Computed values

compound	symmetry	system	method	result
In5AuLa	P4/mmm	-	r2SCAN	interband ε2 (0.5 eV) 93; interband ε2 (0.75 eV) 66; interband ε2 (1 eV) 37; interband ε2 (1.25 eV) 33; interband ε2 (1.5 eV) 33; interband ε2 (2 eV) 22
Ga5PdIr4	P4/mmm	-	r2SCAN	colour CIELAB (L*) 75; colour CIELAB (a*) 2; colour CIELAB (b*) 8; colour CIELAB (C*) 8
Ba2Au3Ga	Pmm2	-	r2SCAN	electrons per atom (filled shells, Ba 5p) 6.0; band centre from the Fermi level (filled shells, Ba 5p) -13.91 eV; electrons per atom (filled shells, Au 5d) 9.8; band centre from the Fermi level (filled shells, Au 5d) -4.61 eV; electrons per atom (filled shells, Ga 4s) 1.6; band centre from the Fermi level (filled shells, Ga 4s) -6.18 eV
C24H20N6O2	P-1	-	r2SCAN with spin–orbit coupling	valence spin splitting 0.00 meV; valence spin splitting coefficient α 0.00 eV Å; conduction spin splitting 0.00 meV; conduction spin splitting coefficient α 0.00 eV Å
RbAu4In6	P-6m2	-	r2SCAN	energy of formation -0.33 eV per atom
HfCrN2	R-3m	-	r2SCAN	states at Fermi level with spin-orbit coupling 0.22 per eV per atom; cohesive energy with spin-orbit coupling 6.10 eV/atom
AcGa3(BO3)4	R32	-	r2SCAN	distance to the next valence band 0.35 eV
HfCoRhGa	F-43m	-	r2SCAN	elastic constant (C11) 258 GPa; elastic constant (C12) 149 GPa; elastic constant (C44) 93.4 GPa
Ga12TiSc3	P4/mmm	-	r2SCAN	interband ε2 (0.5 eV) 68; interband ε2 (0.75 eV) 31; interband ε2 (1 eV) 24; interband ε2 (1.25 eV) 23; interband ε2 (1.5 eV) 32; interband ε2 (2 eV) 36
Al3Ti3Hf	P63/m	-	r2SCAN	resistivity times mean free path along worst axis 41.0 ×10⁻¹⁶ Ω m²
ScCsPo2	P63/mmc	-	r2SCAN+rVV10	energy above hull 0.0 meV/atom; cohesive energy 3.69 eV/atom; density 6.52 g/cm³; formation energy with spin-orbit coupling -1.117 eV/atom
Ga2RuMg	Cmcm	-	r2SCAN	width of hyperbolic range 0.00 eV; mean interband ε2 from 800 to 2500 nm 35
TiKRbCl6	P312	-	r2SCAN+rVV10	volume 32.0 Å³ per atom
NbAgLi2S4	Pmn21	-	r2SCAN	distance to the next valence band 0.00 eV
Ba2Mn3Sb2O2	I4/mmm	-	r2SCAN	mean Bader charge (Ba) 1.43 e; mean Bader charge (Mn) 0.87 e; mean Bader charge (Sb) -1.31 e; mean Bader charge (O) -1.43 e
K2PuAl2Sb4	C2/m	-	r2SCAN+rVV10	electrons per atom (filled shells, Sb 5s) 1.5; band centre from the valence band top (filled shells, Sb 5s) -8.67 eV; electrons per atom (filled shells, Sb 5p) 3.7; band centre from the valence band top (filled shells, Sb 5p) -1.92 eV
Pd8MnGe2	C2/m	-	r2SCAN	volume 15.1 Å³ per atom
AlLaSi	I-4m2	-	r2SCAN	mean Bader basin volume (La) 23.5 Å³; mean Bader basin volume (Al) 15.7 Å³; mean Bader basin volume (Si) 28.2 Å³
Mo2VInO8	P-3m1	-	r2SCAN+U	energy of formation -1.94 eV per atom
Mn3O4F2	P21/c	-	r2SCAN+U	nearest neighbours (Mn–O) 1.87 Å; nearest neighbours (Mn–F) 2.00 Å
C7H7Ag2BrO8S	P-1	-	r2SCAN+rVV10	quadrupole coupling size (Br) 569 MHz; highest NQR line (Br) 285 MHz
In5S4	Pa-3	-	r2SCAN+rVV10	energy of formation -0.53 eV per atom
YFeRuSi2	I-4m2	99Ru Mössbauer spectrum	r2SCAN	isomer shift against Ru metal (Ru) -0.25 mm/s; quadrupole coupling (Ru) 0.06 mm/s; field gradient Vzz (Ru) 0.77 ×10²¹ V/m²; field gradient's asymmetry (Ru) 0.72
TcTl3Br7	Cm	-	r2SCAN+rVV10 shifted to the HSE06 gap	refractive index at 589 nm (nearly perpendicular to the bc plane) 2.59; refractive index at 589 nm (along b) 2.93; refractive index at 589 nm (at 6° from c) 3.12
Ga2Co4Fe2C	I4/mmm	-	HSE06	computed band gap 0.00 eV
BaIrSb2	Cmcm	-	r2SCAN+rVV10	absorption of a small sphere in water (400 to 700 nm) 18 μm²/μm³; absorption of a small sphere in water (700 to 1350 nm) 9.4 μm²/μm³
AlRuCoFe	F-43m	-	r2SCAN	elastic constant (C11) 287 GPa; elastic constant (C12) 166 GPa; elastic constant (C44) 140 GPa
OsFeLi2O6	R3	-	HSE06	computed gap of one spin 2.43 eV
VSe2O6	P4cc	-	r2SCAN+U	shear modulus 27.7 GPa; Young's modulus 67.1 GPa; Poisson ratio 0.21; density 4.07 g/cm³; hydrostatic bulk modulus 35.6 GPa; universal anisotropy index 0.98
SrMg6Ag6	Immm	-	r2SCAN	plasma frequency 5.32 eV; rms Fermi velocity 7.52 ×10⁵ m/s; resistivity times mean free path 14.3 ×10⁻¹⁶ Ω m²; lowest plasma frequency 5.08 eV; highest plasma frequency 5.71 eV; resistivity times mean free path along best axis 12.6 ×10⁻¹⁶ Ω m²
C13H6O4S5	Cm	-	r2SCAN+rVV10	elastic constant (C11) 17.1 GPa; elastic constant (C12) 7.2 GPa; elastic constant (C13) 6.0 GPa; elastic constant (C22) 32.5 GPa; elastic constant (C23) 9.8 GPa; elastic constant (C33) 25.3 GPa
Pt3Y2Si	R-3m	-	r2SCAN	nearest neighbours (Pt–Si) 2.60 Å; nearest neighbours (Y–Pt) 3.02 Å